First-principles data

At the rev-vdW-DF2 level, SiBr3/Mo(110) (remark: some starts fell apart, so it may be short-lived) shows a Bader charge on the adsorbate (net) of -0.79 e, a ΔΦ upon adsorption (1 adsorbate per 1.12 nm²) of -0.61 eV and a highest-frequency harmonic mode of the adsorbate of 272 cm⁻¹.

According to CCSD(T)//ωB97X-D3(BJ), the gas-phase dissociative electron attachment e⁻ + AsHF2 → AsHF⁻ + F (remark: not checked against measurements) has a thermochemical reaction threshold ΔE(0 K) of 3.44 eV.

According to PBE0-D3(BJ)/SMD//B3LYP-D4, aqueous Si–N hydrolysis (cluster: Si(CH3)2(NH2)-NHSiH3, model for: SiCN, reagent: H2O, assisting species: H3PO4) (explicit solvation by 3 further H2O, 1 mol dm⁻³ etchant, by an associative mechanism) (remark: this method missed its lab check; ωB97M-V's Si-N barriers are far below those from measured etch rates) has a Gibbs free energy barrier at 25 °C (largest rise from the reactants or any preceding minimum) of 43.9 kJ mol⁻¹ and a log10(k_Eyring/s⁻¹) per bond at 25 °C with 1 mol/L etchant of 5.1.

At the r2SCAN on r2SCAN+rVV10 geometries level, an O atom (bonded to Ti of the surface) of reacted N2O (split into N2 (with no bond to the surface) and O (on Ti)) on fully oxygen-covered TiN(111), with the O adatoms extending the N sublattice and a third of them carrying H (surface coverage 1.08 nm⁻²) (remark: an idealized termination; other products may be lower) shows a ground-state Bader charge of O of -0.93 e, a Bader charge on core-ionised O, counting the hole's positive charge of -0.62 e and a gain in QTAIM electron population of the adsorbate due to the core hole (exaggerates the charge transfer) of 0.69.

According to r2SCAN meta-GGA, flat, uncontaminated (10-10) face of C40 NbSi2 with Nb as the outermost layer (surface termination: first layer 0.66 Å above second layer ((Si)), primitive in-plane cell) (remark: not checked against measurements) has an interband reflection probability of electrons of 0.09.

According to PBE0-D3(BJ)/SMD//B3LYP-D4, the aqueous cleavage of the Si-O bond of SiF-O at a corner of the cage Si4O6, whose other corners bear H (a cluster model of SiO2) by water (3 additional explicit water molecules, pure water, associative mechanism) (remark: this method missed its lab check) has a Gibbs free energy barrier at 25 °C (largest rise from the reactants or any preceding minimum) of 32.6 kJ mol⁻¹ and a log10 of the Eyring rate constant per bond (s⁻¹) in pure water at 25 °C of 7.1.

At the DFT-LDA level, wurtzite ZnO containing 16.7 at.% magnesium relative to total cations ((0001) film, +1% biaxial strain, one Zn40Mg8O48 SQS) (remark: the same calculation in r2SCAN+rVV10 missed its lab check) shows a high-frequency dielectric constant perpendicular to the c axis of 4.44 and an optical dielectric constant along the c-axis of 4.50.

According to B2GP-PLYP-D3(BJ)//ωB97X-D3(BJ), gas-phase dissociative attachment (e + PH2(CF3) → CF3 + PH2⁻) (remark: not checked against measurements) has a thermochemical reaction threshold ΔE(0 K) of 1.86 eV.

According to ωB97M-V//r2SCAN+rVV10 with a CCSD(T) cluster correction, the reaction N-H* + EtI → N-C2H5* + HI (EtI = iodoethane) on a-Si3N4 surface bearing 4.3 NH2 groups and 4.3 NH groups per nm² (simulation cell cross-section 1.16 nm²) (remark: r2SCAN+rVV10 missed its lab check on barriers; its edge-sharing tetrahedra may be unusually reactive; one patch of a glass that a learned potential made; the slab has a lower form) has a ΔE‡ relative to the separated reactants of 0.87 eV.

According to PBE0-D3(BJ), the gas-phase reaction W(SiMe3)F5 → WF5 + SiMe3 (remark: not checked against measurements) has an enthalpy of bond dissociation at 298 K of 183.2 kJ mol⁻¹ and a reaction entropy change at 298 K, 1 bar of 194 J/(mol K).

According to DD-RSH-CAM, Ba on Al's site in wurtzite AlN in P63mc (remark: this method missed its lab check) has a trap level E_t − E_v (2+/1+) of 1.17 eV, a trap depth E_c − E_t (2+/1+) of 5.23 eV, a trap level E_t − E_v (1+/0) of 1.58 eV, a trap depth E_c − E_t (1+/0) of 4.82 eV, a trap level E_t − E_v (0/1-) of 2.22 eV and a trap depth E_c − E_t (0/1-) of 4.17 eV.

At the a collision-limit estimate on ωB97M-V//PBE0-D3(BJ) level, the gas-phase reaction [Mg(tBu)2]2 → 2 Mg(tBu)2 (remark: not checked against measurements) shows a log10 of the upper limit to the high-pressure-limit rate constant (s⁻¹) at 200 °C of 7.4, a log10 of the upper limit to the high-pressure-limit rate constant (s⁻¹) at 300 °C of 9.6 and a log10 of the upper limit to the high-pressure-limit rate constant (s⁻¹) at 400 °C of 11.1.

At the ωB97M-V/SMD//B3LYP-D4 with no outer waters level, the aqueous [Cu(NH2OH)(H2O)5]²⁺ ion (octahedral, doublet, ligand bound by 1 amine N, protonated at O on N; ligand, in any protonation state: hydroxylamine) shows an IAO charge on Cu of 1.43 e, a NH2OH ligand charge (IAO) of 0.12 e, a ⟨q_IAO⟩ of the H₂O ligands of 0.09 e, a net atomic charge of the most positive H from IAO population analysis of 0.443 e and a Cu spin population of 0.77.

According to B3LYP-D4/C-PCM, HF attack on a GeH2(OH)-SGeH3 cluster representing GeS2 with Ge–S bond rupture in aqueous medium (explicit solvation by 3 further H2O, 1 mol dm⁻³ etchant, by an associative mechanism) (remark: this method missed its lab check) has a free energy difference at 25 °C between the two points that fix the ωB97M-V barrier (upper minus lower) of 73.8 kJ mol⁻¹.

At the rev-vdW-DF2 level, the band of the symmetric C-H stretch of CH2 bonded to C and N (the lower in wavenumber of 2 such; one mode per cell) at the reacting site after the step Hf(NEtMe)4 → Hf(NEtMe)3* + NEtMe* on pristine Si(100) in the p(2×2) asymmetric-dimer structure (supercell cross-section 1.2 nm²) (remark: the product may have lower forms) shows an average bond length for the stretching mode of 1.114 angstrom.

According to LAK + Boltzmann transport with a constant relaxation time, Nb7B6C3 in Cmmm (structure optimized with r2SCAN, axes chosen so that b > c > a) (remark: the same calculation in r2SCAN missed its lab check on Hall coefficients for a constant mean free path; so anisotropic that a polycrystal's value can lie far from the mean) has a weak-field ordinary Hall coefficient at 295 K with the magnetic field along the a axis of -9.57 ×10⁻¹⁰ m³/C, an ordinary Hall effect (OHE) coefficient in a weak b-axis magnetic field at 295 K (negative for electrons) of -9.31 ×10⁻¹⁰ m³/C, a normal Hall coefficient at 295 K in a weak magnetic field parallel to c (negative for n-type conduction) of -5.27 ×10⁻¹⁰ m³/C and a direction-averaged ordinary low-field Hall coefficient R_H at 295 K (negative for electrons) of -8.05 ×10⁻¹⁰ m³/C.